Simulation summary

Cu diffusion along the Σ3(112)[1-10] symmetric tilt GB in fcc Rh; r2SCAN meta-GGA (remark: this method missed its lab check); vacancy-mediated migration barrier of substitutional Cu on Rh sites along [1-10], as an Cu–vacancy pair 0.93 eV; vacancy-mediated migration barrier of substitutional Cu on Rh sites along [11-1], as an Cu–vacancy pair 1.00 eV; copper interstitial or interstitialcy migration barrier in the [1-10] direction 0.90 eV; copper interstitial or interstitialcy migration barrier in the [11-1] direction 1.53 eV